Computed values

compound	symmetry	system	method	remark	result
hexagonal Ag3Cu2In	P-6m2	+3% biaxial strain in the (0001) plane, other dimensions held	PW91	doubtful	density of states within about 0.2 eV of the Fermi level 0.272 states/eV per atom; energy relative to the unstrained cell 18.70 meV/atom
Ni2AuAg	Pmm2	-	PBEsol	-	density of states within about 0.2 eV of the Fermi level 1.173 states/eV per atom; mean Fermi velocity 2.360 10⁵ m/s; spin polarisation near the Fermi level -60.75 %; largest spin moment on one atom 0.361 μB
Y2C2IBr	-	2D form, +2% uniaxial strain along a shortest lattice vector	r2SCAN	-	density of states within about 0.2 eV of the Fermi level 0.308 states/eV per atom
tetragonal LuNi2Si2	I4/mmm	-3% biaxial strain in the (001) plane	rSCAN	-	density of states within about 0.2 eV of the Fermi level 0.690 states/eV per atom
monoclinic Ge9C	Cm	-1.5% biaxial strain in the (010) plane	GFN1-xTB (tight binding)	-	density of states within about 0.2 eV of the Fermi level 0.081 states/eV per atom; energy relative to the unstrained cell 4.510 meV/atom; mean in-plane stress, positive in tension -2.099 GPa
Ti2NbTa2C5	R3m	-	PBEsol	-	density of states within about 0.2 eV of the Fermi level 0.303 states/eV per atom
MgLu2C2	P-3m1	-	rSCAN	-	density of states within about 0.2 eV of the Fermi level 0.040 states/eV per atom
WAl	Cmme	-	LAK	-	density of states within about 0.2 eV of the Fermi level 0.544 states/eV per atom; mean Fermi velocity 4.826 10⁵ m/s